DFT results

r2SCAN with a full core hole predicts that an O atom (neighbours Zn at 2.02 Å (which has 4 O), Zn at 2.02 Å (4 O), In at 2.08 Å (5 O), In at 2.10 Å (5 O); 2.67 Å from the defect) at an O vacancy (charge +2; the missing O was bonded to 4 In; nearest metals In at 2.0 Å, In at 2.3 Å, In at 2.4 Å, In at 2.4 Å and Ga at 3.3 Å) in amorphous In-Ga-Zn oxide (In:Ga:Zn = 3:1:2) (1 eV broadening, energy scale calibrated to ZnO's measured peak) (remark: such values missed their lab check; a learned potential made the glass; includes a lasting rearrangement of the glass) has a peak energy of the O K-edge absorption (5th of 5 peaks) of 542.1 eV.

LAK with a full core hole on r2SCAN geometries predicts that an O atom (neighbours Zn at 1.90 Å (which has 4 O), Ga at 1.96 Å (6 O), In at 2.09 Å (6 O)) in low-density a-InGaZnO4 model with ρ = 5.53 g·cm⁻³ (no defects, quench #7, broadening = 1 eV, energy calibrated to expt. ZnO peak) (remark: such values missed their lab check; a learned potential made the glass) has a peak energy of the O K-edge absorption (5th of 5 peaks) of 545.9 eV.